{"formula": "a-InGaZnO4 at a low density of 5.24 g/cm³", "case": "O atom (neighbours Zn at 1.94 Å (which has 4 O), Ga at 1.95 Å (5 O), Zn at 2.04 Å (4 O), In at 2.17 Å (5 O)), quenched structure 2, no defects, broadening of 1 eV, energy axis shifted so the ZnO peak matches experiment", "xc": "r2SCAN with half a core hole", "remark": "such values missed their lab check; a learned potential made the glass", "O K-edge XANES onset energy at σ = 0.25 Mb [eV]": 532.09, "normalized first moment of the O K-edge XAS spectrum over 528–548 eV [eV]": 539.03, "O K-edge XAS peak position (1st of 2 peaks) [eV]": 535.2, "energy of the 2nd of 2 peaks in the O K-edge XANES [eV]": 538.2}